Computed values

Crystal, Space group, System, Method, Remark, "Pressure dependence of the (+1/0) level above E_V, d(E_T − E_V)/dP [meV/GPa]", ∂(E_CBM − ε(+1/0))/∂P [meV/GPa]
rhombohedral LaAlO3, R-3c, "F on O's site next to N on O's site, in its lowest form at each charge", DFT-HSE06, "rough, as the host's stress is far from linear; its two charges lie on unlike sites or axes; not checked against measurements", -2, -7